First-principles data

When L12 Ni3Ge (partner: Cu(001)) is calculated with r2SCAN+rVV10, the r2SCAN+rVV10 work of adhesion W_ad with Cu(001) is 3.64 J m⁻² and the r2SCAN+rVV10 wetting ratio with Cu(001) is 0.89.